{"compound": "10H-ZnS", "space_group": "P63mc", "experiment": "ZnS (phase not stated): band gap = 3.6 eV (300 K)", "method": "HSE06", "theoretical band gap [eV]": 3.39}
{"compound": "CaHf3O", "space_group": "Cmcm", "method": "r2SCAN", "E_form [eV atom⁻¹]": -0.83}
{"compound": "Mn4Fe3Al", "space_group": "Immm", "method": "r2SCAN", "density [g/cc]": 6.75, "decomposition energy ΔEd (compound minus competing phases) [meV atom⁻¹]": 42, "cohesive energy Ec [eV atom⁻¹]": 3.87, "electronic DOS g(EF) [per eV per atom]": 0.53}
{"compound": "Ti2ZnN", "space_group": "Cmcm", "method": "r2SCAN+rVV10", "ratio of the second-largest to the largest principal plasma energy": 0.72, "integrated solar absorptance A_sol of an optically flat surface [%]": 45, "light transmittance τv of a layer of thickness 10 nm under daylight illumination [%]": 23, "plasmonic quality factor −ε1/ε2 at 633 nm": 0.00, "power reflection coefficient at 633 nm [%]": 52, "variation of reflectance R with polarisation at 633 nm [points]": 1}
{"compound": "LaTa2Ir2", "space_group": "I4/mmm", "method": "the bands' velocities (r2SCAN, with PBEsol's spin-orbit correction)", "r2SCAN plasma energy including any spin-orbit correction [eV]": 4.36}
{"compound": "Hf4TiN4", "space_group": "I4/m", "method": "PBEsol", "net magnetization [μB/atom]": 0.00}
{"compound": "YPd7As2", "space_group": "I4/mmm", "system": "(118) surface", "method": "r2SCAN", "E_vac − EF [eV]": 4.65}
{"compound": "Sc2Co2Al", "space_group": "Immm", "system": "(0 0 1)-oriented surface", "method": "r2SCAN", "E_surf [J m⁻²]": 1.52}
{"compound": "Y2AsS", "space_group": "R-3m", "method": "r2SCAN", "current spin polarisation (positive for majority spin) [%]": 0.00, "min. plasma freq. over all directions [eV]": 4.73, "free-carrier plasma frequency along the direction where it is highest [eV]": 5.30, "ρλ product [10⁻¹⁶ Ω m²]": 17.5, "product of bulk resistivity and mean free path along the most favourable axis [10⁻¹⁶ Ω m²]": 15.3, "ρ0λ along the worst transport axis [10⁻¹⁶ Ω m²]": 18.9}
{"compound": "GaZr4Se8", "space_group": "F-43m", "method": "r2SCAN+rVV10", "net magnetization [μB/atom]": 0.00}
{"compound": "CdZnTe2", "space_group": "I-42d", "method": "DD-RSH-CAM with spin-orbit coupling", "theoretical band gap [eV]": 1.98}
{"compound": "chalcopyrite BeGeAs2", "method": "HSE06", "HSE06 BTE lattice thermal conductivity κL in the best-conducting direction at 300 K [W/mK]": 50.98}